DFT results

HSE06@PBE gives a 2D form of antimony trisulfide [C2/m, #12] (2-layer) a conduction band minimum below the vacuum level of 4.59 eV.
PBEsol predicts that InAlNSb(11-20) [P3m1, #156] (3.9-Å-thick slab) has a conduction band minimum below the vacuum level of 3.65 eV.